First-principles data

1. bare Ta(110), surface Ta atom (bonded to 10 Ta, and to Al of the adsorbate; level with the adsorbate-free surface's top heavy atom; one of 2 alike) beside reacted AlCl3 (split into Al (on Ta) and 3 × Cl (on Ta)), coverage 0.81 per nm²: r2SCAN+rVV10 (remark: other products may be lower) Ta-Ta bond length (min) 2.73 angstrom, longest Ta-Ta bond distance 3.48 angstrom, Ta(surface)-Al(adsorbate) bond distance 2.62 angstrom